Simulation summary

Q: What does r²SCAN+rVV10 give for LiInO2 (No. 141) ((001) biaxial strain, ε_∥ = +3%, ε_⊥ = 0) (remark: doubtful)?
A: The hole effective mass (harmonic mean over directions) is 1.466 m₀.

Q: What does DFT (LDA) give for PbSrHfZrO6 (No. 216) (remark: doubtful)?
A: The hole effective mass (harmonic mean over directions) is 1.450 m₀.

Task: estimate the DFT-r2SCAN result for InGa2AlTe4 (No. 156).
Answer: hole effective mass (harmonic mean over directions) 0.252 m₀

Task: estimate the DFT-r2SCAN result for LiAsO2 (No. 99).
Answer: hole effective mass (harmonic mean over directions) 1.255 m₀

Q: What does DFT (LDA) give for a two-dimensional (2D) nanosheet of BiI3?
A: The hole effective mass (harmonic mean over directions) is 1.431 m₀.

Task: estimate the r²SCAN+D4 result for In2O3 (No. 12) (under biaxial strain of +2% in the (100) plane) (remark: doubtful).
Answer: hole effective mass (harmonic mean over directions) 2.158 m₀

Task: estimate the DFT-PBEsol result for a sheet of YInSe2Cl2 (on the lattice of YInTe2Cl2).
Answer: hole effective mass (harmonic mean over directions) 2.812 m₀

Task: estimate the PBEsol+D3(BJ) result for α-HgI2 (No. 137).
Answer: hole effective mass (harmonic mean over directions) 0.334 m₀
As measured, HgI2 (phase not stated) has a hole mass of 1.025 m_e (in the basal plane, polaron mass, at 5 K or lower, cyclotron resonance).

Q: What does DFT-r2SCAN give for ferroelectric orthorhombic ZrO2 (under biaxial strain of +0.5% in the (001) plane)?
A: The hole effective mass (harmonic mean over directions) is 1.931 m₀, the strain energy per atom is 0.781 meV atom⁻¹ and the average in-plane stress (tensile positive) is 2.142 GPa.

Q: What does DFT-r2SCAN give for CsYHgSe3 (No. 63) (under biaxial strain of -1% in the (001) plane)?
A: The hole effective mass (harmonic mean over directions) is 0.487 m₀, the strain energy per atom is 1.297 meV atom⁻¹ and the average in-plane stress (tensile positive) is -0.607 GPa.

Q: What does DFT-r2SCAN give for OsSb2 (Pnnm) (-2% uniaxial strain along [100])?
A: The hole effective mass (harmonic mean over directions) is 0.430 m₀, the strain energy per atom is 6.081 meV atom⁻¹ and the applied uniaxial stress (σ > 0 for tension) is -4.451 GPa.

Q: What does DFT-PBEsol give for GaInBN3 (P3m1)?
A: The hole effective mass (harmonic mean over directions) is 0.358 m₀.